Computed values

| compound | system | functional | remark | E_seg of Ge from mid-film, negative = favorable [eV per Ge] |
|---|---|---|---|---|
| a free-standing (111) film of 6 cation layers cut from polar orthorhombic (Pca21) ZrO2 | polar axis c, with 1 × (OH⁻ added on the positive face and H⁺ added on the negative face), doped with 1 Ge for Zr per 46 Å² cell, dopants in the outermost cation layer at the polarization's negative face | PBEsol on r²SCAN+rVV10 geometries | the same calculation in r2SCAN+rVV10 missed its lab check; includes a lasting rearrangement of the host | -0.479 |